Computed values

The etch step (*O)3SiF + HCl(g) → (*O)2SiClF + *OH (HCl breaking the Si-O back bond) on amorphous SiO<sub>2</sub> surface bearing 4.1 OH per square nanometre (at a site where one Si atom starts bonded to F at 1.59, O at 1.60, O at 1.63, O at 1.63 Å, 1.45 nm² cell) was studied in transition-state theory on ωB97M-V//r2SCAN+rVV10 with a CCSD(T) cluster correction (remark: r2SCAN+rVV10 missed its lab check on barriers; one patch of a glass that a learned potential made; one site of one small amorphous model; the reference surface relaxed to a lower form; the surface is metastable, as it has a lower form), where its log10 of the rate of crossing the barrier in s⁻¹ (from the gas at 1 Torr, per free site, 25 °C) equals -18.7, its log10 of the rate of crossing the barrier in s⁻¹ (from the gas at 1 Torr, per free site, 250 °C) equals -9.6, its log10 of the rate of crossing the barrier in s⁻¹ (from the gas at 1 Torr, per free site, 600 °C) equals -4.7, its log10 of the rate constant of crossing the barrier in s⁻¹ (from the adsorbed state, 25 °C) equals -14.4, its log10 of the rate constant of crossing the barrier in s⁻¹ (from the adsorbed state, 250 °C) equals -3.0 and its log10 of the rate constant of crossing the barrier in s⁻¹ (from the adsorbed state, 600 °C) equals 3.0. Within transition-state theory on HSE06-D3(BJ)//r2SCAN+rVV10, the reaction Si2H6(g) → Si2H5* + H* (dissociative adsorption) at the two atoms of one dimer (bare Ge and bare Ge) on clean silicon (001) surface with a 2×1 reconstruction (2.36 nm² cell) (remark: r2SCAN+rVV10 missed its lab check on barriers) is found to have a log10 of the rate of crossing the barrier in s⁻¹ (from the gas at 1 Torr, per free site, 400 °C) of 2.7, a log10 of the rate of crossing the barrier in s⁻¹ (from the gas at 1 Torr, per free site, 600 °C) of 2.5, a log10 of the rate of crossing the barrier in s⁻¹ (from the gas at 1 Torr, per free site, 800 °C) of 2.5, a log10 of the rate of crossing the barrier in s⁻¹ (from the gas at 1 Torr, per free site, 1000 °C) of 2.4, a log10 of the rate constant of crossing the barrier in s⁻¹ (from the adsorbed state, 400 °C) of 7.7 and a log10 of the rate constant of crossing the barrier in s⁻¹ (from the adsorbed state, 600 °C) of 8.7. The reaction SiHCl3(g) → SiHCl2* + Cl* (dissociative adsorption; the two halves go to the two atoms of one dimer) at whichever two nearby dimer atoms give the lowest path (bare Si and bare Si) on clean Si(001)-(2×1) surface, ε<sub>xx</sub> = ε<sub>yy</sub> = +1.5% (2.44 nm² cell) was studied in transition-state theory on rev-vdW-DF2//r2SCAN+rVV10 (remark: r2SCAN+rVV10 missed its lab check on barriers; a barrierless path may exist), where its log10 of the rate of crossing the barrier in s⁻¹ (from the gas at 1 Torr, per free site, 400 °C) equals 2.3, its log10 of the rate of crossing the barrier in s⁻¹ (from the gas at 1 Torr, per free site, 600 °C) equals 2.1, its log10 of the rate of crossing the barrier in s⁻¹ (from the gas at 1 Torr, per free site, 800 °C) equals 2.0, its log10 of the rate of crossing the barrier in s⁻¹ (from the gas at 1 Torr, per free site, 1000 °C) equals 1.9, its log10 of the rate constant of crossing the barrier in s⁻¹ (from the adsorbed state, 400 °C) equals 10.8 and its log10 of the rate constant of crossing the barrier in s⁻¹ (from the adsorbed state, 600 °C) equals 11.0. The reaction SiH2Cl2(g) → SiH2Cl* + Cl* (dissociative adsorption; SiH2Cl goes to the As atom and Cl to the Si atom) at the two atoms of one dimer (bare Si and bare As) on otherwise H-covered Si(001)-2×1 (2.36 nm² cell) was studied in transition-state theory on RPBE//r2SCAN+rVV10 (remark: r2SCAN+rVV10 missed its lab check on barriers; a barrierless path may exist; a lower path may exist), where its log10 of the rate of crossing the barrier in s⁻¹ (from the gas at 1 Torr, per free site, 400 °C) equals -8.1, its log10 of the rate of crossing the barrier in s⁻¹ (from the gas at 1 Torr, per free site, 600 °C) equals -5.8, its log10 of the rate of crossing the barrier in s⁻¹ (from the gas at 1 Torr, per free site, 800 °C) equals -4.4 and its log10 of the rate of crossing the barrier in s⁻¹ (from the gas at 1 Torr, per free site, 1000 °C) equals -3.4.